Calculated properties

| Compound | System | Functional | Remark | Result |
|---|---|---|---|---|
| Si vacancy near the interface of nitrided SiO2 on Si(110) | 8.4 Å into the Si from interface 1, at a site bonded to 4 Si | HSE06 | one site in one model; this method missed its lab check | (0/-1) charge transition level above the a-SiO2 VBM 4.24 eV; (0/-1) charge transition level below the CBM of amorphous SiO2 3.23 eV; thermodynamic transition level ε(-1/-2) relative to the Si valence band maximum 0.83 eV; depth of the (-1/-2) transition level below the Si conduction band edge 0.30 eV; (-1/-2) charge transition level above the a-SiO2 VBM 4.30 eV; (-1/-2) charge transition level below the CBM of amorphous SiO2 3.17 eV |
| Ta on Hf's site near the interface of monoclinic HfO2(001) on amorphous SiO2 | 1.0 Å into the monoclinic HfO2 from interface 2, at a site bonded to 7 O | HSE06 | one site in one model; this method missed its lab check | (0/-1) charge transition level above the a-SiO2 VBM 6.29 eV; (0/-1) charge transition level below the CBM of amorphous SiO2 1.18 eV |
| interstitial H near the interface of amorphous SiO2 on β-Ga2O3(010) | 3.4 Å into the amorphous SiO2 from interface 1, bonded to 1 O at charge +1, bonded to 1 Si at charge -1 | HSE06 | one site in one model; one charge is only metastable; its depth differs with its charge; this method missed its lab check | (+1/-1) charge transition level above the a-SiO2 VBM 4.65 eV; (+1/-1) charge transition level below the CBM of amorphous SiO2 2.82 eV |
| C on Si's site near the interface of nitrided SiO2 on 4H-SiC(11-20) | 2.3 Å into the 4H-SiC from interface 1, at a site bonded to 3 C + 1 N | HSE06 | one site in one model; one charge is only metastable; this method missed its lab check | (0/-1) charge transition level above the a-SiO2 VBM 5.98 eV; (0/-1) charge transition level below the CBM of amorphous SiO2 1.49 eV; Et − Ev (0/-2), 4H-SiC 3.40 eV; EC − ε(0/-2) of 4H-SiC -0.27 eV; (0/-2) charge transition level above the a-SiO2 VBM 5.94 eV; (0/-2) charge transition level below the CBM of amorphous SiO2 1.53 eV |